According to PBE, neutral antisite Al on the Ir sublattice (Al(Ir)) in Ru2IrCuAl4 (Pmmm, orthorhombic) (32-atom cell, from the pure elements) has a ΔE_f of 1.96 eV.
According to PET-OMAD-S (machine-learned potential), a neutral Ge-on-Bi antisite (site 1 of 2) in GeBi4Te7 (P-3m1) (36-atom cell, from the pure elements) (remark: doubtful: it includes the strain energy of another functional's geometry) has a ΔE_f of 0.55 eV.
According to RPBE, a neutral N vacancy (next to 6 Hf) in Hf3NbN4 (Pm-3m) (32-atom cell, from the pure elements) (remark: doubtful: it includes the strain energy of another functional's geometry) has a ΔE_f of 3.06 eV.
At the PBE level, a neutral O vacancy (site 3 of 3) in WIr3O8 (Immm) (24-atom cell, from the pure elements) shows a ΔE_f of 3.94 eV.